{"formula": "tetragonal Mo2O4Sr", "sg": "I41/amd", "xc": "r2SCAN+U", "volumetric mass density [g/cm^3]": 5.64}
{"formula": "BiGaTiS5", "sg": "Pna21", "xc": "r2SCAN+rVV10", "volumetric mass density [g/cm^3]": 4.62, "signed distance to the hull of all other phases (positive above) [meV/atom]": 63, "atomization energy per atom [eV atom⁻¹]": 4.14}